Simulation summary

NiSi (nickel monosilicide) (#62), (100) facet, MnP-type structure, axes b < a < c, 15.3 Å slab, with a stepped cut in a cell of 6.49 × 6.49 Å at 118°, on one of the slab's two faces, for the Ni atom 0.44 Å below the outermost atom by r²SCAN (remark: may depend on the slab's thickness) => Bader charge -0.31 e, nearest Ni–Si separation 2.238 Å
GaNi (#221), (100) facet, outermost Ga atom of a stepped slab, thickness 17.3 Å, in-plane cell 4.07 Å × 4.07 Å by r²SCAN (remark: r2SCAN probably overstates the clean faces' magnetism) => Bader charge 0.21 e, nearest Ga–Ni separation 2.402 Å
Ti2N (P42/mnm), (100) surface, anti-rutile-type structure, 19.7 Å slab, with a stepped cut in a cell of 3.02 × 9.87 Å, on one of the slab's two faces, for the Ti atom 1.67 Å below the outermost atom by r²SCAN (remark: r2SCAN probably overstates the clean faces' magnetism) => Bader charge 0.77 e, nearest Ti–N separation 1.98 Å, local magnetic moment 0.32 μ_B